DFT results

crystal	space group	system	method	remark	result
aqueous-phase reaction [Mn(NH3)(H2O)6]²⁺ + NH3 → [Mn(NH3)2(H2O)4]²⁺ + 2 H2O	-	-	LC-ωPBE-D3(BJ)/SMD//B3LYP-D4 with no outer waters	the same calculation in ωB97M-V/SMD missed its lab check; the method's mean absolute error on like measurements is 8.8 log units	log10 of the complex formation constant at 25 °C 9.5
vertical heterostructure of anti-aligned MoS2 (bottom, AbA) and WS2 (top, BaB) monolayers	-	planes listed from the bottom, A/B/C for anions, layers strained to share one in-plane unit cell, doped via symmetric top and back gates, Fermi-Dirac smearing of 300 K, atomic coordinates frozen	DFT-LDA	not checked against measurements; rough if the carriers fill a light pocket	EF − EV at p = 3×10¹³ cm⁻² -75 meV; EF − EV at p = 1×10¹³ cm⁻² -12 meV; EF − EV at p = 0.3×10¹³ cm⁻² 29 meV; EF − EC at n = 0.3×10¹³ cm⁻² -79 meV; EF − EC at n = 1×10¹³ cm⁻² -45 meV; EF − EC at n = 3×10¹³ cm⁻² -10 meV
BN	F-43m	Ru on B's site, charge +1, no free-carrier scattering, 1e20 defects/cm³	r²SCAN + T-matrix and Boltzmann transport	this method missed its lab check on dopants that give free carriers	lattice thermal conductivity κL at 300 K in the mass-only approximation for defect scattering 336 W/(m K)
alpha-Al2O3	R-3c	Cl on O's site next to a vacancy of O, charge 0, spin 1/2, about C1 symmetry	DD-PBE0 on HSE06 geometries	-	summed spin population Σρ(Al) 0.71 electrons; summed spin population Σρ(Cl) 0.02 electrons; summed spin population Σρ(O) 0.27 electrons
zinc-blende indium phosphide	F-43m	point defect Bi_{In}, uncharged	hybrid DFT (HSE06)	from a small supercell, whose images affect the defect strongly	separation between the bismuth atom and each of its 4 nearest phosphorus atoms 2.74 Å; longitudinal force constant ΦL(Bi–P) for the 4 P atoms nearest to Bi 4.8 eV/Å²
amorphous In-Ga-Zn oxide (In:Ga:Zn = 10:1:1)	-	O atom (bonded to 2 In and 2 Zn; 3.97 Å from the defect) at an O vacancy (charge +2; the missing O was bonded to 2 In and 1 Ga; nearest metals In at 2.0 Å, In at 2.2 Å, Ga at 2.3 Å, In at 3.6 Å and Zn at 3.8 Å)	DFT (r2SCAN)	such values missed their lab check; a learned potential made the glass; includes a lasting rearrangement of the glass	¹⁷O quadrupolar coupling constant C_Q 2.33 MHz; asymmetry ηQ of the quadrupole coupling tensor 0.42
methylated amorphous SiO2 (a model of SiOCH), with 2.8 Si-CH3 and 1.4 OH per nm²	-	tricarbonyl(1,3-cyclohexadiene)ruthenium adsorbed on a full inhibitor layer of bis(dimethylamino)dimethylsilane (bound by SiMe2(NMe2)2 + H* → SiC4H12N* + C2H7N; 0.7 per nm²), 1.45 nm² cell	transition-state theory on ωB97M-V//r²SCAN+rVV10	not checked against measurements; one patch of a glass that a learned potential made; the slab may have a lower form; with estimated vibrations	log10 of the rate coefficient for molecular desorption in s⁻¹ at 150 °C 11.1; log10 of the rate coefficient for molecular desorption in s⁻¹ at 250 °C 12.4
Si vacancy close to the SiO2/strained Si0.75Ge0.25(001) interface (in-plane lattice constant of Si)	-	in the Si0.75Ge0.25, 0.6 Å away from interface 2, site bonded to 2 oxygen and 2 silicon atoms	hybrid DFT (HSE06)	one site in one model; one charge is only metastable; includes a wider rearrangement of the stack; not converged with the cell's size; this method missed its lab check; includes rebonding	1D configuration coordinate offset ΔQ, charge states 0/-2 7.7 amu^½ Å